Sr2PbBi2Si3O12 [P-1], (1-10) surface, against: InP by HSE06, as a correction to r2SCAN (remark: a learned potential puts a cut that couldn't be used 0.16 J/m² lower) → ionisation energy by HSE06 5.76 eV, electron affinity by HSE06 1.88 eV
AlLu2Tl3Cl18 [P21212], (001) slab by HSE06, as a correction to r2SCAN → ionisation energy by HSE06 9.30 eV, electron affinity by HSE06 6.74 eV
Zn9O8(OH)F [Pm], (100) surface by HSE06, as a correction to r2SCAN+rVV10 → ionisation energy by HSE06 9.01 eV, electron affinity by HSE06 at the most stable face 6.32 eV
CdRa2O3 [Pnma], (001) slab by HSE06, as a correction to r2SCAN+rVV10 (remark: from the mean of two faces 1.0 eV apart) → ionisation energy by HSE06 4.35 eV, electron affinity by HSE06 at the most stable face 1.56 eV